wurtzite MgTe, +0.75% biaxial strain in the (0001) plane
functional: WC
remark: without LO-TO splitting
maximum zone-center phonon frequency (no LO-TO splitting): 257 cm-1

FeNbF6 [Fm-3m]
functional: PET-OMat-S (machine-learned potential)
remark: without LO-TO splitting
maximum zone-center phonon frequency (no LO-TO splitting): 623 cm-1

S2SnTe2Zr [P3m1], +1.5% uniaxial strain along [11-20]
functional: r2SCAN+D3(BJ)
remark: without LO-TO splitting
maximum zone-center phonon frequency (no LO-TO splitting): 300 cm-1

Ag2F6GaHg [C2/m]
functional: DFT-r2SCAN
remark: without LO-TO splitting
maximum zone-center phonon frequency (no LO-TO splitting): 533 cm-1

CPbSc3 [Pm-3m]
functional: DFT-PBEsol
remark: without LO-TO splitting
maximum zone-center phonon frequency (no LO-TO splitting): 503 cm-1

B1 HfN
functional: PET-OMAD-S (machine-learned potential)
remark: without LO-TO splitting
maximum zone-center phonon frequency (no LO-TO splitting): 520 cm-1

GeNb2O8Sr [C2/m], -1% biaxial strain in the (001) plane
functional: DFT-PBEsol
remark: without LO-TO splitting
maximum zone-center phonon frequency (no LO-TO splitting): 899 cm-1

HfPtSSe3 [P3m1], +3% biaxial strain in the (0001) plane
functional: HSE06+D3
remark: without LO-TO splitting
maximum zone-center phonon frequency (no LO-TO splitting): 292 cm-1

CaCsN3O6 [R3]
functional: r2SCAN+D4
remark: without LO-TO splitting
maximum zone-center phonon frequency (no LO-TO splitting): 1383 cm-1

Ag2Br6Te [R-3], on the lattice of Ag2TeCl6
functional: DFT (LDA)
remark: without LO-TO splitting
maximum zone-center phonon frequency (no LO-TO splitting): 207 cm-1

AlSiTa4 [I422]
functional: vdW-DF2
remark: without LO-TO splitting
maximum zone-center phonon frequency (no LO-TO splitting): 421 cm-1

As2CaMgNa2 [P-4m2]
functional: DFT-PBEsol
remark: without LO-TO splitting
maximum zone-center phonon frequency (no LO-TO splitting): 272 cm-1